Calculated properties

formula	symmetry	method	volume [Å³/atom]
CsHTe	P21/m	DFT (PBEsol)	37